compound & symmetry & method & remark & result \\
\hline
FeKP$_2$O$_7$ & P2$_1$/c, #14 & r2SCAN+U & - & formation enthalpy -2.41 eV per atom \\
π-ErBO$_3$ & - & HSE06 hybrid DFT & 4f moments left out & net spin moment 0.00 μB/atom \\
intermetallic Y$_3$Ni$_3$Ga$_8$ & Immm, #71 & DFT (PBEsol) & - & bulk modulus K 102 GPa \\
lanthanum platinum gallium silicide LaPt$_2$GaSi & P4/nmm, #129 & r2SCAN, harmonic & - & min ω$_{opt}$(Γ) (r2SCAN, < 0 if imaginary) 49 cm-1; r2SCAN maximum zone-center phonon frequency without the nonanalytic correction 362 cm-1; r2SCAN minimum phonon frequency ω$_{min}$ over cell-doubling modes (< 0 if imaginary) 8 cm-1; largest-magnitude imaginary frequency in the r2SCAN phonon spectrum (shown as negative, 0 if none) -38 cm-1; maximum phonon frequency (r2SCAN) 362 cm-1 \\
InOOH-type ScO$_2$H & - & the RPA on the volume (on r2SCAN's orbitals) & - & RPA equilibrium volume 9.52 Å3/atom \\
calcium nickel boride CaNi$_{12}$B$_6$ & R-3m, #166 & the RPA on the bulk modulus (on r2SCAN's orbitals) & - & RPA bulk modulus 176 GPa \\
ZrNa$_2$Ge$_2$O$_7$ & P-1, #2 & r2SCAN meta-GGA & - & bulk modulus K 80 GPa \\
lanthanum manganese germanide LaMn$_2$Ge$_2$ & I4/mmm, #139 & r2SCAN meta-GGA & - & G 56 GPa; Young modulus 137 GPa \\